Calculated properties

## the gas-phase reaction Hf(NEt2)(OMe)3 → Hf(NHEt)(OMe)3 + C2H4
ωB97M(2)//PBE0-D3(BJ) results
remark: not checked against measurements
Δ‡H at 298 K (one step): 275.4 kJ/mol

## gas-phase reaction Mo((CH3)3CN)2(N(CH3)2)2 → MoH((CH3)3CN)2(N(CH3)2) + CH3NCH2
rev-vdW-DF2//PBE0-D3(BJ) results
remark: the same calculation in ωB97M-V missed its lab check on main-group barriers
one-step enthalpy of activation, 298 K: 180.3 kJ/mol

## gas-phase reaction Al(EtCp)(CH3)2 → Al(CH3)3 + cyclo[C(CH2)CHCHCHCH]
ωB97M-V//PBE0-D3(BJ) in PySCF results
remark: this method missed its lab check on main-group barriers; a bond opens before this saddle, over an unknown barrier
one-step enthalpy of activation, 298 K: 202.0 kJ/mol

## homogeneous gas reaction in which SiBr4 and SiH3N(CH3)2 swap ligands to yield SiBr3N(CH3)2 and SiH3Br
ωB97M-V//ωB97X-D3(BJ) results
remark: not checked against measurements; part of the path wasn't followed, so the barrier may be higher
activation enthalpy ΔH‡ at 298 K for the singlet pathway from isolated reactants: 70.6 kJ/mol

## the gas-phase oxidative addition Rh(CH2CHCH2)(CO)2 + NH3 → RhH(CH2CHCH2)(NH2)(CO)2
ωB97M-V//ωB97X-D3(BJ) results
remark: this method missed its lab check on activation energies
activation enthalpy ΔH‡ at 298 K for the singlet pathway from isolated reactants: 171.2 kJ/mol

## gas-phase reaction TiCpEt3 → TiCpHEt2 + C2H4
r2SCAN-D4//PBE0-D3(BJ) results
remark: not checked against measurements
Δ‡H at 298 K (one step): 134.6 kJ/mol

## gas-phase reaction CH3CH2SH + Si(OCH3)(OSiH3)3 → Si(OH)(OSiH3)3 + CH3CH2SCH3, second reactant: a molecular model of a methoxy group; surface modeled: silica
ωB97M-V//ωB97X-D3(BJ) results
remark: not checked against measurements
activation enthalpy ΔH‡ at 298 K for the singlet pathway from isolated reactants: 282.2 kJ/mol

## gas-phase reaction CH3NHCH2CH2N(CH3)CH3 → CH3NHCHCH2 + HN(CH3)2
rev-vdW-DF2//PBE0-D3(BJ) results
remark: the same calculation in ωB97M-V missed its lab check on main-group barriers
one-step enthalpy of activation, 298 K: 236.7 kJ/mol

## gas-phase reaction HfCl4 + Si(OOH)(OSiH3)3 → Hf(OOSi(OSiH3)3)Cl3 + HCl, second reactant: a molecular model of a hydroperoxide; surface modeled: silica
r2SCAN-D4//ωB97X-D3(BJ) results
remark: not checked against measurements; the saddle lies below the separated products; another of the model's groups binds in the highest saddle, which may lie too low
activation enthalpy ΔH‡ at 298 K for the singlet pathway from isolated reactants: -34.7 kJ/mol

## gas-phase addition of SiH4 to MoO2F2 to form Mo(SiH3O)(OH)F2
PBE0-D3(BJ)//ωB97X-D3(BJ) results
remark: not checked against measurements
activation enthalpy ΔH‡ at 298 K for the singlet pathway from isolated reactants: 146.4 kJ/mol

## gas-phase reaction BMe2(NEtMe) → BMe2(NHMe) + C2H4
PBE0-D3(BJ) results
remark: not checked against measurements
Δ‡H at 298 K (one step): 336.7 kJ/mol
molar entropy of activation for one step at 298 K and 1 bar: -2 J/(mol K)

## the gas-phase ligand exchange SiH3N(CH3)2 + Al(CH3)3 → SiH2(CH3)(N(CH3)2) + AlH(CH3)2
CCSD(T)//ωB97X-D3(BJ) results
remark: not checked against measurements
activation enthalpy ΔH‡ at 298 K for the singlet pathway from isolated reactants: 53.0 kJ/mol

## insertion channel of the gas-phase SiF2 + MoO2Cl2 reaction leading to MoO2(SiClF2)Cl
PW6B95-D3(BJ)//ωB97X-D3(BJ) results
remark: the same calculation in ωB97M-V missed its lab check on activation energies; a lower saddle may exist
activation enthalpy ΔH‡ at 298 K for the singlet pathway from isolated reactants: -2.1 kJ/mol

## gas-phase reaction AlH2(MeCp) → AlH + cyclo[C(CH3)CHCH2CHCH]
PBE0-D3(BJ) results
remark: the same calculation in ωB97M-V missed its lab check on main-group barriers; the saddle lies below the separated products; a bond opens before this saddle, over an unknown barrier
one-step enthalpy of activation, 298 K: 198.4 kJ/mol
S(TS) − S(reactants) at 298 K and 1 bar, single step: -7 J/(mol K)

## the gas-phase reaction HfCp2Me2 + HF → HfCpMe2F + CpH
CCSD(T)//PBE0-D3(BJ) results
remark: not checked against measurements; the barrier from the reactants' complex may be much higher
single-step enthalpy barrier at 298 K from separated reactants: 71.7 kJ/mol

## gas-phase insertion MoH2Cp2 + SiH2 → MoH(SiH3)Cp2
ωB97M-V//ωB97X-D3(BJ) results
remark: this method missed its lab check on activation energies
activation enthalpy ΔH‡ at 298 K for the singlet pathway from isolated reactants: -65.0 kJ/mol

## gas-phase reaction SnH3I → SnH2 + HI
r2SCAN-D4//PBE0-D3(BJ) results
remark: not checked against measurements; the saddle lies below the separated products
Δ‡H at 298 K (one step): 156.6 kJ/mol

## gas-phase reaction WCl5 + HOSiH2OSiH2OH → W(OSiH2OSiH2OH)Cl4 + HCl, path: proton relay through the neighboring OH; second reactant: a molecular model of a pair of neighbouring silanols; surface modeled: silica
PW6B95-D3(BJ)//ωB97X-D3(BJ) results
remark: not checked against measurements; the direct proton transfer may be lower; strong spin-orbit coupling is left out
activation enthalpy at 298 K relative to the separated reactants on the doublet surface: -39.3 kJ/mol

## gas-phase oxidative addition Ru(CH3)Cp(CO) + NH3 → RuH(CH3)(NH2)Cp(CO)
PBE0-D3(BJ)//ωB97X-D3(BJ) results
remark: the same calculation in ωB97M-V missed its lab check on activation energies
activation enthalpy ΔH‡ at 298 K for the singlet pathway from isolated reactants: 35.0 kJ/mol

## the gas-phase reaction BCl2(StBu) → BCl2(SH) + Me2C=CH2
PBE0-D3(BJ) results
remark: not checked against measurements
Δ‡H at 298 K (one step): 202.0 kJ/mol
molar entropy of activation for one step at 298 K and 1 bar: 26 J/(mol K)

## gas-phase reaction Al(CH3CH(CH3)O)I2 → AlHI2 + CH3C(CH3)O
ωB97M(2)//PBE0-D3(BJ) results
remark: the same calculation in ωB97M-V missed its lab check on main-group barriers; the saddle lies below the separated products
one-step enthalpy of activation, 298 K: 123.6 kJ/mol

## gas-phase reaction SiMe(OMe)3 + NH3 → SiMe(NH2)(OMe)2 + MeOH
ωB97M(2)//PBE0-D3(BJ) results
remark: not checked against measurements; the barrier from the reactants' complex may be much higher
single-step enthalpy barrier at 298 K from separated reactants: 125.9 kJ/mol

## homogeneous gas-phase silylation step ZrCl4 + SiH2Cl2 → Zr(SiHCl2)Cl3 + HCl
r2SCAN-D4//ωB97X-D3(BJ) results
remark: not checked against measurements; the saddle lies below the separated products
activation enthalpy ΔH‡ at 298 K for the singlet pathway from isolated reactants: 178.5 kJ/mol

## gas-phase addition of SiH2Cl2 to RuO4 to form RuO3(SiH2ClO)Cl
PBE0-D3(BJ)//ωB97X-D3(BJ) results
remark: not checked against measurements
activation enthalpy ΔH‡ at 298 K for the singlet pathway from isolated reactants: 108.0 kJ/mol